1. Nb4Au (Fmmm): BEEF-vdW electronic DOS in a window of about ±0.4 eV centered on the Fermi energy 0.998 states/eV per atom
2. MnAsSe4 (P-1): vdW-DF-cx electronic DOS in a window of about ±0.4 eV centered on the Fermi energy 0.398 states/eV per atom, spin polarization near the Fermi level 1.69 %, maximum spin magnetic moment on a single atom 2.696 Bohr magnetons
3. α-tin: PBEsol electronic DOS in a window of about ±0.4 eV centered on the Fermi energy 0.090 states/eV per atom, maximum phonon frequency at Γ (simulation cell) 182.4 cm^-1
4. Zr4V4SnGe3 (I4mm): HSE12s electronic DOS in a window of about ±0.4 eV centered on the Fermi energy 0.349 states/eV per atom, ΔE_mix vs. P4/nmm ZrVSn and P4/nmm ZrVGe 17.70 meV per atom
5. Ti2Pd (Fmmm): r²SCAN electronic DOS in a window of about ±0.4 eV centered on the Fermi energy 0.696 states/eV per atom, maximum phonon frequency at Γ (simulation cell) 320.3 cm^-1
6. Ca2ScAg3 (P4/mmm): HSE12s electronic DOS in a window of about ±0.4 eV centered on the Fermi energy 0.620 states/eV per atom
7. Ca6MgCd3Ga2 (I4mm): LDA electronic DOS in a window of about ±0.4 eV centered on the Fermi energy 0.599 states/eV per atom
8. CuAu4Sn (C2/m): PBEsol electronic DOS in a window of about ±0.4 eV centered on the Fermi energy 0.310 states/eV per atom, polycrystalline shear modulus in the Voigt-Reuss-Hill approximation 20.68 GPa, VRH Young's modulus 58.96 GPa, ν_VRH 0.426, aggregate compressional wave velocity V_P 3.197 km/s, polycrystalline shear wave velocity 1.150 km/s
9. SrAgAuAl3 (P63/mmc): r2SCAN+SOC electronic DOS in a window of about ±0.4 eV centered on the Fermi energy 0.288 states/eV per atom
10. Pb9Te2Se (C2/m): PBEsol (remark: doubtful: it relaxed to a cell whose proportions differ from the given one's by over 8%) electronic DOS in a window of about ±0.4 eV centered on the Fermi energy 0.501 states/eV per atom
11. La3Sn (Pm-3m): LAK electronic DOS in a window of about ±0.4 eV centered on the Fermi energy 1.106 states/eV per atom
12. Fe4ZnGa3Al4 (Imm2): LDA electronic DOS in a window of about ±0.4 eV centered on the Fermi energy 0.695 states/eV per atom
13. Y6Mg2AlIn3 (I4mm): HISS electronic DOS in a window of about ±0.4 eV centered on the Fermi energy 0.452 states/eV per atom
14. Ti4Ta4SeS3 (I4mm): rVV10 electronic DOS in a window of about ±0.4 eV centered on the Fermi energy 0.596 states/eV per atom, polycrystalline shear modulus in the Voigt-Reuss-Hill approximation 51.00 GPa, VRH Young's modulus 124.3 GPa, maximum phonon frequency at Γ (simulation cell) 337.2 cm^-1, ΔE_mix vs. P4/nmm TiTaSe and P4/nmm TiTaS 2.167 meV per atom, ν_VRH 0.218
15. Fe4CoGa (P4/mmm): PBEsol+SOC electronic DOS in a window of about ±0.4 eV centered on the Fermi energy 0.839 states/eV per atom, maximum spin magnetic moment on a single atom 2.632 Bohr magnetons, highest atom-resolved orbital moment m_L in absolute value 0.077 Bohr magnetons
16. CaRh3SnGe (P-6m2): rev-vdW-DF2 (remark: doubtful) electronic DOS in a window of about ±0.4 eV centered on the Fermi energy 0.527 states/eV per atom
17. Pt4AlGa3Ge4 (P-43m): mBEEF electronic DOS in a window of about ±0.4 eV centered on the Fermi energy 0.296 states/eV per atom
18. Pd6AgAu3In2 (Cm): PBEsol electronic DOS in a window of about ±0.4 eV centered on the Fermi energy 0.297 states/eV per atom, polycrystalline shear modulus in the Voigt-Reuss-Hill approximation 52.18 GPa, VRH Young's modulus 141.9 GPa, ν_VRH 0.360, aggregate compressional wave velocity V_P 4.198 km/s, polycrystalline shear wave velocity 1.965 km/s
19. FePdPt2 (P4/mmm): PBEsol electronic DOS in a window of about ±0.4 eV centered on the Fermi energy 1.077 states/eV per atom, spin polarization near the Fermi level -41.93 %, maximum phonon frequency at Γ (simulation cell) 241.8 cm^-1, maximum spin magnetic moment on a single atom 3.261 Bohr magnetons, ΔE_mix vs. Pm-3m FePt3 and Pm-3m FePd3 -8.339 meV per atom
20. ScAuCu (P4/mmm): LDA (VWN) electronic DOS in a window of about ±0.4 eV centered on the Fermi energy 0.370 states/eV per atom
21. TaVIr2O8 (Immm): optB88-vdW electronic DOS in a window of about ±0.4 eV centered on the Fermi energy 0.393 states/eV per atom, spin polarization near the Fermi level 29.28 %, maximum spin magnetic moment on a single atom 1.064 Bohr magnetons
22. V2ReCuAs2 (Imma): WC electronic DOS in a window of about ±0.4 eV centered on the Fermi energy 0.553 states/eV per atom
23. PdAuIn2 (P-3m1): r²SCAN electronic DOS in a window of about ±0.4 eV centered on the Fermi energy 0.393 states/eV per atom
24. Sc2PdAu3 (P4mm): r2SCAN+SOC electronic DOS in a window of about ±0.4 eV centered on the Fermi energy 0.418 states/eV per atom
25. Co4MnFe3 (Im-3m): PBEsol electronic DOS in a window of about ±0.4 eV centered on the Fermi energy 0.664 states/eV per atom, spin polarization near the Fermi level -31.38 %, polycrystalline shear modulus in the Voigt-Reuss-Hill approximation 114.3 GPa, VRH Young's modulus 291.6 GPa, maximum phonon frequency at Γ (simulation cell) 324.9 cm^-1, maximum spin magnetic moment on a single atom 2.950 Bohr magnetons
26. AlB2-type HfB2 (P6/mmm): r²SCAN electronic DOS in a window of about ±0.4 eV centered on the Fermi energy 0.091 states/eV per atom, ħω_p (directional average) 4.843 eV, in-plane Drude plasma frequency 4.906 eV, unscreened plasma frequency along c 4.715 eV, bulk resistivity × MFP, directional mean 21.55 10⁻¹⁶ Ω m², product of resistivity and electron mean free path in the ab plane 20.99 10⁻¹⁶ Ω m²
27. NbV2Mo (C2): HSE06 electronic DOS in a window of about ±0.4 eV centered on the Fermi energy 0.839 states/eV per atom, ΔE_mix vs. Immm V3Mo and Immm Nb3Mo 51.23 meV per atom
28. NbW4Mo (Amm2): optB86b-vdW electronic DOS in a window of about ±0.4 eV centered on the Fermi energy 0.462 states/eV per atom
29. WAlSeS3 (Amm2): HSE06 (remark: doubtful: the cells may differ in a second way, such as a distortion that only some of them made, so their differences needn't come from the stated change) electronic DOS in a window of about ±0.4 eV centered on the Fermi energy 0.187 states/eV per atom
30. GaSbSeTe2 (Cm): LDA electronic DOS in a window of about ±0.4 eV centered on the Fermi energy 0.265 states/eV per atom
31. Mg6NbV2Pb3 (C2/m), lattice fixed to that of Mg6Ti2NbPb3: r2SCAN+rVV10 electronic DOS in a window of about ±0.4 eV centered on the Fermi energy 0.397 states/eV per atom, spin polarization near the Fermi level 4.83 %, maximum spin magnetic moment on a single atom 2.725 Bohr magnetons
32. Ti5MoCN5 (P3m1): LDA electronic DOS in a window of about ±0.4 eV centered on the Fermi energy 0.437 states/eV per atom